First-principles data

NaNCO (R3m), -1% biaxial strain in the (11-20) plane / r2SCAN / εzz (z normal to the (11-20) plane) 0.957 %
yuanjiangite (AuSn), +1% equibiaxial strain in (11-20) / PBEsol / εzz (z normal to the (11-20) plane) -1.529 %